DFT results

| Compound | Symmetry | System | Method | r2SCAN plasma energy including any spin-orbit correction [eV] |
|---|---|---|---|---|
| InPa | P-6m2, No. 187 | - | the bands' velocities (r2SCAN, with PBEsol's spin-orbit correction) | 5.63 |
| Au7K3 | Cmmm, No. 65 | - | the bands' velocities (r2SCAN, with PBEsol's spin-orbit correction) | 3.33 |
| Ag8Pt | I4/mmm, No. 139 | - | the bands' velocities (r2SCAN, with PBEsol's spin-orbit correction) | 6.41 |
| TiW3 | Fm-3m, No. 225 | - | the bands' velocities (r2SCAN, with PBEsol's spin-orbit correction) | 7.16 |
| CsPd2Sb | Pmmn, No. 59 | - | the bands' velocities (r2SCAN, with PBEsol's spin-orbit correction) | 3.62 |
| HfTa3Ga2 | P-6m2 | spin-orbit: if heavy | the bands' velocities (r2SCAN, with PBEsol's spin-orbit correction) | 3.48 |
| ScSnTh | P63/mmc, No. 194 | - | the bands' velocities (r2SCAN, with PBEsol's spin-orbit correction) | 3.60 |
| C3HfZr2 | P-3m1, No. 164 | - | the bands' velocities (r2SCAN, with PBEsol's spin-orbit correction) | 3.24 |
| Hf2InN | P63/mmc, No. 194 | - | the bands' velocities (r2SCAN, with PBEsol's spin-orbit correction) | 3.84 |
| Au4Ba3Sn4 | Immm, No. 71 | - | the bands' velocities (r2SCAN, with PBEsol's spin-orbit correction) | 3.19 |
| HfSiV | P4/nmm, No. 129 | - | the bands' velocities (r2SCAN, with PBEsol's spin-orbit correction) | 3.73 |
| Cr3Si-type Nb3Sb | - | - | the bands' velocities (r2SCAN, with PBEsol's spin-orbit correction) | 2.28 |
| ordered Hf0.25Zr0.75N | Pm-3m, No. 221 | spin-orbit: if heavy | the bands' velocities (r2SCAN, with PBEsol's spin-orbit correction) | 8.84 |
| LiSn2Te3 | P-3m1 | spin-orbit: if heavy | the bands' velocities (r2SCAN, with PBEsol's spin-orbit correction) | 3.13 |
| A15 SbV3 | Pm-3n, No. 223 | - | the bands' velocities (r2SCAN, with PBEsol's spin-orbit correction) | 1.79 |
| TiWAu | P4/nmm | spin-orbit: if heavy | the bands' velocities (r2SCAN, with PBEsol's spin-orbit correction) | 3.61 |
| Al3Ge2IrSc3 | P-62m, No. 189 | spin-orbit: if heavy | the bands' velocities (r2SCAN, with PBEsol's spin-orbit correction) | 2.76 |
| BiSc2Se | R-3m, No. 166 | - | the bands' velocities (r2SCAN, with PBEsol's spin-orbit correction) | 3.58 |
| Hf2ZrGaN | Cmcm | - | the bands' velocities (r2SCAN, with PBEsol's spin-orbit correction) | 4.05 |
| HfNTa | P3m1, No. 156 | spin-orbit: if heavy | the bands' velocities (r2SCAN, with PBEsol's spin-orbit correction) | 3.35 |
| Ir5La8Ni | I-4, No. 82 | - | the bands' velocities (r2SCAN, with PBEsol's spin-orbit correction) | 2.44 |
| CTi2Tl MAX phase | - | - | the bands' velocities (r2SCAN, with PBEsol's spin-orbit correction) | 3.46 |
| Ga2ScTe4 | R-3m, No. 166 | - | the bands' velocities (r2SCAN, with PBEsol's spin-orbit correction) | 2.50 |
| Pt3Si4Sr2Zn | P-4m2, No. 115 | - | the bands' velocities (r2SCAN, with PBEsol's spin-orbit correction) | 4.74 |